{"compound": "stepped W(110) surface with a single Pt adatom at a close-packed step", "method": "r²SCAN+rVV10", "remark": "the slab's magnetism may be an artefact", "shortest distance to an W atom at the bottom of the step [Å]": 2.53, "Bader charge at the foot of the step [e]": -0.94, "unsigned Hirshfeld atomic spin moment at the foot of the step [μB]": 0.01}